DFT results

Co₂Cu₂Pd in C2/m, no. 12, spins 120° spiral
functional: LDA
largest spin moment on one atom: 1.407 μB
energy relative to the parallel start: 155.8 meV per Co atom

C₆H₁₄Cl₄CoSb₂ in P2₁/c, no. 14
functional: r2SCAN+rVV10
largest spin moment on one atom: 2.540 μB

Mg₂O₃V in Immm, no. 71, +2% uniaxial strain along [010]
functional: TPSS
largest spin moment on one atom: 2.384 μB

Na2MnF6 in P-31m
functional: MGGAC
largest spin moment on one atom: 2.779 μB